Q: What does r2SCAN+rVV10 give for initially bare Mo(100), after adsorbing 1.3 S per nm² (0.79 nm² cell) (remark: a rebuilt layer, which a real surface needn't reach; from a provisional projection; r2SCAN+rVV10's magnetism here may be an artefact)?
A: The average S–Mo ICOHP of added S bonded to 5 Mo is -2.30 eV and the ICOBI-derived mean bond order of S–Mo bonds formed by added S having 5 Mo in the first coordination shell is 0.36.